DFT results

monoclinic O8P2V3 (P21/c) by r²SCAN+U -> volume 11.6 Å³/atom
monoclinic Bi12In19O48Re (C2) by r²SCANh -> calculated band gap 1.66 eV
monoclinic O8Pb3Sr2 (C2/m), element: O by r2SCAN -> energy of a vacancy of O in a face 0.96 eV
HfPt2 (I4/mmm), (112) surface by r2SCAN -> work function 4.48 eV
FeTi3TaO10 (Imma) by r²SCAN+U -> largest atomic moment 3.85 μB, magnetisation 0.00 T, lead of parallel spins over the best other order -153 meV per magnetic atom
orthorhombic BrGaO (Pca21) by HSE06+D3 -> net magnetic moment 0.00 μB/atom
monoclinic Ba2KLaPd4 (P21/m) by r2SCAN -> net magnetic moment 0.00 μB/atom
monoclinic NaS4SiSr4 (C2) by r2SCAN -> formation energy -1.96 eV/atom
tetragonal Te4Zr (P4/mcc), interstitial hydrogen atom (H_i) by r²SCAN+rVV10 -> binding energy of one added H atom -0.81 eV, volume that one added H atom takes up 2.2 Å³, change of the cell's net moment with one H atom added 0.00 μB
orthorhombic Mg2NiSc (Pmmm) by r2SCAN -> volume 19.5 Å³/atom
rhombohedral C2CuInO6 (R-3) by HSE06 -> volume 10.8 Å³/atom
Y5Si3C (P63/mcm) by r2SCAN -> formation energy -0.72 eV/atom